Calculated properties

- AlTa (11$\bar{2}$0) (P$\bar{6}$m2, hexagonal), thickness t = 4.4 Å: DFT-PBE density of states within about 0.2 eV of the Fermi level 0.719 states/eV per atom
- TaNbN2 (P-6m2), (11-20) surface, 8.8 Å film: DFT (LDA) (remark: doubtful: it includes the strain energy of another functional's geometry) surface energy 3.5 J/m2
- AgGaO2 (P3m1), (11-20) surface, 9.6 Å film: DFT-PBE (remark: doubtful: the cells may differ in a second way, such as a distortion that only some of them made, so their differences needn't come from the stated change) calculated smallest direct gap 0.286 eV [observed: bulk AgGaO2 (β, Pna21): band gap 2.1 eV]
- Ni2AuAlSb2 (R3m), (11-20) surface, 8.3 Å film: DFT-PBEsol work function 4.7 eV
- β-Ge$_2$Mo (001), thickness t = 12.3 Å: DFT-PBEsol density of states within about 0.2 eV of the Fermi level 0.644 states/eV per atom
- BiMg$_{14}$Si (Amm2, orthorhombic), V$_{\mathrm{Mg}}^{×}$ defect (site 5 of 7), 32 atoms per supercell, pure elements as reference: MACE-MPA-0 (machine-learned potential) formation energy 0.5 eV
- C$_2$MoSi (11$\bar{2}$0) (P6$_3$mc, hexagonal), thickness t = 6.2 Å: optB88-vdW density of states within about 0.2 eV of the Fermi level 0.462 states/eV per atom
- Se$_4$TiW, two-dimensional crystal: DFT-PBE work function 5.5 eV
- Al4P3Sb (P1), Si substituting for P (site 2 of 3), 1 in 12: DFT-PBEsol substitution energy 2.1 eV
- HfSeTe, sheet: DFT-HSE06 calculated band gap 0.4 eV
- AsPtSr (11$\bar{2}$0) (P6$_3$/mmc, hexagonal), thickness t = 8.4 Å: DFT (LDA) work function 4.0 eV
- Ga2PAs (Pmc21), (110) surface, 6.9 Å film: DFT-PBE mean distance to the nearest neighbour 2.362 Å, distance between the film's outermost nuclei 5.253 Å, shortest distance between two atoms 2.288 Å
- CdI2-type HfS$_2$, two-dimensional crystal, 5L: DFT (LDA) ionization potential 6.4 eV
- ordered Ge$_{0.5}$Si$_{0.5}$O$_2$ (C222$_1$, orthorhombic), F$_{\mathrm{i}}^{×}$ defect, supercell of 24 atoms: vdW-DF-C09 net spin moment of the cell 1 μB, largest spin moment on one atom 0.242 μB
- MoSe$_2$Te$_2$W (P3m1, trigonal): rev-vdW-DF2 calculated widest gap near the Fermi level 0.510 eV, calculated gap between filled and empty levels 0.510 eV
- GeHgSb$_2$ (R3m, rhombohedral), Si$_{\mathrm{Sb}}$ defect (next to 3 Ge and 1 Hg), with 12.5% silicon: DFT-PBEsol lattice constant a 4.333 Å, lattice constant c 22.14 Å, mean distance from the doped site to its 4 nearest neighbours 2.504 Å, change in volume per atom -5.204 %